Computed values

clean AlN(10-10), surface Al atom (bonded to 3 N, and to F of the adsorbate; 0.1 Å above the adsorbate-free surface's top heavy atom) beside reacted hexafluoroacetylacetone (enol) (split into C5H2F5O2 (on Al and N) and F (on Al)), coverage 1.08 per nm² by PBEsol ΔSCF on r2SCAN+rVV10 geometries (remark: its lab check passed, but had no case like this; its calibration, in a metal, may not carry over; other products may be lower) → Al 2p3/2 binding energy (referenced to the vacuum level of the adsorbate-free surface, calibrated to one measured line) 77.41 eV
elementary reaction Hhfac* → hfac* + H* at the (100) face of rhodium, Hhfac: hexafluoroacetylacetone (enol), hfac: hexafluoroacetylacetonate by rev-vdW-DF2 (remark: not checked against measurements) → reaction energy relative to isolated adsorbed species, without coadsorbate interactions 0.01 eV
beta-N4Si3 (P63/m, No. 176), defect pair of Mg replacing Si and a Si antisite on the N site, on the N site with 3 Si neighbours at a mean 1.73 Å, net spin 1 μB at charge 0 and 0 μB at charge -1, in a metastable form at charge 0 by HISS (remark: it has rearranged away from the named sites; this method missed its lab check) → (0/-1) CTL above the VBM 3.97 eV, (0/-1) CTL below the CBM 2.65 eV
Ge(100)-(2×1), with one Cl on each dimer atom, etch step (*Ge)2GeCl2 + HF(g) → (*Ge)GeCl2F + *GeH (HF breaking the Ge-Ge back bond; once the site has reacted with 1 Cl2), 1.28 nm² cell by RPBE//r2SCAN+rVV10 (remark: not checked against measurements; includes the strain of a crowded layer) → adsorption energy ΔE_ads of the unreacted species (more negative = more strongly bound) 0.19 eV, product energy minus the sum of the isolated reactant energies -0.14 eV
Pd on Ta's site in amorphous Ta39Al14N47, mean over sites by PBEsol on r2SCAN geometries (remark: not checked against measurements; a learned potential made the glass; some hops don't start from their lowest state; sites were chosen for an easy hop of the host's atom) → E_m (hop into adjacent Ta vacancy) 0.59 eV
OH-terminated α-cristobalite SiO2(101) with 4.9 single Si-OH groups per nm², gain peak (mostly the O-H stretch of OH bonded to Si) in the infrared difference spectrum (after less before, reacting groups only, field normal to the surface, 20 cm-1 line width) of the step Sn-O-H* + HfCl4 → Sn-O-HfCl3* + HCl (earlier: SnCl4 binds at O-H and loses Cl as HCl, then H2O replaces the grafted group's Cl with OH, releasing HCl (three times)), 1.6 nm² cell by r2SCAN+rVV10 (remark: such values missed their lab check in r2SCAN+rVV10; the product may have lower forms) → harmonic vibrational frequency 3824 cm^-1
vacant O site near the boundary between non-crystalline HfO2 and non-crystalline SiO2, 0.3 Å into the amorphous SiO2 from interface 2, total charge +1, reaction: H in the O vacancy → the vacancy + H on a nearby anion by r²SCAN (remark: one path at one site in one model; the end is hardly a minimum; only H's modes are counted, with one too many at the saddle; not checked against measurements) → zero-point energy of the transition state minus that of the reactant state, with hydrogen -0.064 eV, ZPE(TS) − ZPE(initial state), D isotope -0.045 eV, change in reverse barrier height due to zero-point energy, H case -0.104 eV, ΔE_ZPE,rev (D) -0.074 eV, reaction ZPE change, products minus reactants, with ¹H 0.040 eV, ΔZPE of reaction for D 0.029 eV
interstitial hydrogen near the interface of an Al2O3 layer on In-terminated InP(001), 1.7 Å into the InP from interface 2, the lower cation-terminated (001) face of InP against Al2O3, bonded to 1 P at charge +1, bonded to 1 P at charge -1 by TASK (remark: one site in one model; shallow levels aren't counted; its depth differs with its charge) → most stable defect charge state with the Fermi energy at the valence-band maximum of InP 1 e, equilibrium charge state with E_F at the conduction band edge of InP -1 e
gas-phase dissociative electron attachment e⁻ + c-C4H3F5 → C4H2F5⁻ (SMILES FC1[CH]C(F)(F)C1(F)F) + H, parent molecule: 1,1,2,2,3-pentafluorocyclobutane by CCSD(T)//ωB97X-D3(BJ) (remark: not checked against measurements) → thermochemical threshold at 0 K 1.75 eV
near-interfacial V_O (H added) in SiO2/Si(001), 0.5 Å into the amorphous SiO2 from interface 1 by r²SCAN (remark: one site in one model; shallow levels aren't counted) → stable defect charge at E_F − E_V = 0, with E_V that of Si 1 e, charge state of lowest formation energy at the Si conduction band minimum -1 e
vacant O site near the boundary between non-crystalline Al2O3 and non-crystalline SiO2, 2.1 Å into the amorphous Al2O3 from interface 1, total charge +2, reaction: H in the O vacancy + H on a nearby anion → the vacancy + H2 by HISS + transition-state theory with a kT/h prefactor (remark: one path at one site in one model; an end point may not be fully relaxed; may include a change elsewhere in the stack; the path dips below its start; the reactants have a lower arrangement; not checked against measurements) → log10 of the ZPE-corrected forward rate constant in s⁻¹ at 125 °C 1.8, log10 of the ZPE-corrected forward rate constant in s⁻¹ at 400 °C 6.6
one Ir atom on suspended single-layer 1T-PtSe2 with a closest-spaced pair of V_Se, one per face by HSE06+rVV10 on r2SCAN+rVV10 geometries (remark: not checked against measurements; leaving the opening costs more; a lower state that displaces an atom of the sheet isn't counted) → through-sheet diffusion barrier from the deepest site 1.36 eV
amorphous Ga-Zn-O with Ga:Zn = 5:1, Ga atom (neighbours O at 1.82, 1.84 and 1.85 Å; H at 1.62 Å; nearest metal Ga at 3.11 Å; 1.62 Å from the defect) at an O vacancy holding one H (charge -1; as H on metal; the missing O was bonded to 3 Ga; nearest metals Ga at 1.8 Å, Ga at 1.8 Å, Ga at 2.5 Å, Ga at 3.4 Å and Ga at 3.7 Å) by r²SCAN (remark: such values missed their lab check; a learned potential made the glass; metals trap two of the electrons) → ⁷¹Ga NMR quadrupolar coupling parameter C_Q -12.3 MHz, EFG asymmetry parameter η 0.41
Al(CH3)F2 surface species on a NiAl(100) slab with aluminum termination by detailed balance with unit sticking on optB88-vdW//rev-vdW-DF2 (remark: the same calculation in rev-vdW-DF2 missed its lab check on binding energies) → log₁₀ of the desorption rate coefficient in s⁻¹ at 200 °C -9.7, log₁₀ of the desorption rate coefficient in s⁻¹ at 300 °C -5.1, log₁₀ of the desorption rate coefficient in s⁻¹ at 400 °C -1.9
Hf diffusion along the coincidence interface of Rh(111) with O-terminated α-quartz SiO2(0001), matched at 13:4 surface cells, rotated by 13.9°, SiO2 strained by -1.5% and -1.5% by RPBE (remark: the same calculation in r2SCAN missed its lab check; an idealized interface; metastable, as the host can rebuild around the defect) → E_m(Hf_Rh–V_Rh) along [-101] 2.30 eV, E_m(Hf_Rh–V_Rh) along [1-21] 2.30 eV, Hf interstitial(cy) migration barrier along [-101] 2.06 eV, Hf interstitial(cy) migration barrier along [1-21] 2.06 eV
CW2 (P-31m, No. 162), Na replacing W by RPBE on r2SCAN geometries (remark: not checked against measurements) → Na impurity formation energy, referenced to bulk Na and bulk W 1.92 eV
Ni2Al3 (P-3m1), randomly placed F atoms on Ni sites, 6.0 per 100 lattice sites, or 15% of the Ni sites, atoms at rest, averaged over directions by PBEsol + Kubo-Greenwood (remark: many defects may have changed form on relaxing) → ρ_res 114 micro-ohm cm, residual resistivity per unit defect concentration 19 μΩ cm per % of sites
gaseous IrO(OH), name: hydroxooxoiridium by binary-encounter-Bethe (BEB) theory on G0W0 levels//ωB97X-D3(BJ) (remark: not checked against measurements) → maximum total electron-impact ionization cross section 9.54 Å², electron energy E_max at peak ionization cross section 82 eV
bare Ru(0001), band of the rock of CH3 bonded to C (mixed with the C-C stretch of CH3 bonded to C; the 3rd highest in wavenumber of 5 such; 4 modes per cell) at the reacting site after the step SiH3(NiPr2) → SiH3* + NiPr2*, 1.0 nm² cell by rev-vdW-DF2 (remark: such values missed their lab check in r2SCAN+rVV10; the product may have lower forms) → intensity-weighted band centre (harmonic) 884 cm^-1
SiH2CH3–H bond-breaking step SiH3CH3* → SiH2CH3* + H* on Si-terminated NiSi2(111) with 1.7 PF3 nm⁻² preadsorbed, 1.15 nm² cell by r2SCAN+rVV10//rev-vdW-DF2 (remark: the same calculation in rev-vdW-DF2 missed its lab check on clean surfaces' barriers) → E_a from the adsorbed reactant 0.75 eV, TS energy vs. gas-phase reactant 0.44 eV, ΔE_TS relative to the clean surface (gas-phase reference for both) 0.04 eV
4H-CSi (P63mc, No. 186), defect pair of Be replacing Si and Mg replacing Si, on the quasi-cubic site of Si and the quasi-cubic site of Si, net spin 0 μB at charge -2 and 1 μB at charge -3, in a metastable form at charge -3 by DD-r2SCAN (remark: the spin is unsure; the pair isn't bound at some charges; from an extrapolated curve; such barriers missed their lab check, and real ones can be far lower) → classical hole capture barrier at charge -3 from the configuration coordinate diagram 1.87 eV
V_Ga-H complex near the interface of Al2SiO5 on GaN(0001), in the GaN, 3.5 Å away from interface 1 with Al2SiO5, gallium face (0001) by HISS (remark: one site in one model; a metastable level in HSE06; a broken-symmetry spin state; the same calculation in HSE06 missed its lab check) → trap energy E_T − E_V for the +1/0 transition, with respect to the GaN valence band 1.24 eV
NV2 (P-31m, No. 162), Ga at an interstitial site by PBEsol on r2SCAN geometries (remark: not checked against measurements) → Ga defect formation energy (reference: elemental bulk Ga) 5.04 eV
gaseous nPrOH, name: 1-propanol by binary-encounter-Bethe (BEB) theory on G0W0 levels//ωB97X-D3(BJ) (remark: not checked against measurements) → electron-impact ionisation rate coefficient for Maxwellian electrons at kT = 2 eV 1.4e-16 m³/s, electron-impact ionisation rate coefficient for Maxwellian electrons at kT = 3 eV 1.4e-15 m³/s, electron-impact ionisation rate coefficient for Maxwellian electrons at kT = 5 eV 1.1e-14 m³/s, electron-impact ionisation rate coefficient for Maxwellian electrons at kT = 10 eV 6.7e-14 m³/s
clean Al(111) surface, band of the symmetric Mo-C stretch of C bonded to Mo and O (one mode per cell) at the reacting site after the step Mo(CO)6 → Mo(CO)5* + CO*, 1.1 nm² cell by rev-vdW-DF2 (remark: the product may have lower forms) → bond length averaged over the stretching bonds 2.016 Å
Si3N4 on the polar faces of Al0.25Ga0.75N, N atom (bonded to 3 Si at 1.66 to 1.73 Å; 2.3 Å from the defect's centre; 3.9 Å into the amorphous Si3N4 from the interface at the N face (000-1) of Al0.25Ga0.75N) at an N vacancy (charge -1; 4.0 Å into the amorphous Si3N4 from the interface at the N face (000-1) of Al0.25Ga0.75N) in a stack by HSE06 ΔSCF (remark: atoms' shifts narrowly missed their lab check; one small model of the interface; a bond of the stack has broken; includes this model's interface dipole) → N 1s BE shift (reference: mean line position inside defect-free Al0.25Ga0.75N) -0.74 eV
HCl adsorbed on Si-terminated IrSi(011) (axes b < a < c) precovered with 5.1 OH per nm², 1.57 nm² cell by RPBE//rev-vdW-DF2 (remark: the same calculation in rev-vdW-DF2 missed its lab check on clean surfaces) → adsorption energy, with more negative values meaning stronger binding -0.03 eV, adsorption energy relative to that on the clean surface (positive = destabilized) -0.03 eV
alpha-quartz GeO2 (P3121), P on Ge's site next to Y on Ge's site, charge +1, spin 1/2, about C1 symmetry, nucleus: O with 1 Ge at 1.81 Å and 1 Y at 2.48 Å, with the most spin by r2SCAN on HSE06 geometries (remark: a lower, rearranged state exists; in a test radical the isotropic part was over 25% off the all-electron value) → Fermi contact hyperfine coupling a_iso of ¹⁷O -97.1 MHz, uniaxial hyperfine constant b of the oxygen-17 nucleus (A∥ = a + 2b) -128 MHz
amorphous In-Ga oxide (In:Ga = 1:5), Ga atom (bonded to 5 O at 1.83 to 2.17 Å), defect-free, quenched sample 7 by LAK on r2SCAN geometries (remark: such values missed their lab check; a learned potential made the glass) → ⁷¹Ga NMR quadrupolar coupling parameter C_Q 20.0 MHz
aqueous-phase B–O bond scission by H2O in the B(OH)2–OSi(OH)3 cluster model of borosilicate glass, 2 further explicit waters, in pure water, associative path by ωB97M-V/C-PCM//B3LYP-D4 (remark: this method missed its lab check; the change with temperature is unreliable) → log10 k (Eyring, per bond, k in s⁻¹, 80 °C, pure water) -1.4, log10 k (Eyring, per bond, k in s⁻¹, 160 °C, pure water) -0.6
NH2 on acac-precovered Mo(110) (1.7 acac/nm²), 1.75 nm² cell, acac: acetylacetonate by r2SCAN+rVV10//rev-vdW-DF2 (remark: the same calculation in rev-vdW-DF2 missed its lab check on clean surfaces; the search may have missed a lower arrangement of the layer) → E_form using NH3 gas and H2 gas as references -1.29 eV
oxygen vacancy near the interface of silicon (001) with Si2N2O, 2.7 Å into the amorphous Si2N2O from interface 1, at a site bonded to 2 Si, Fermi level at the VBM of Si, against O2 molecules by HISS (remark: one site in one model; the defect moves or rebonds away from this site; not checked against measurements) → formation energy (q = 0) 4.93 eV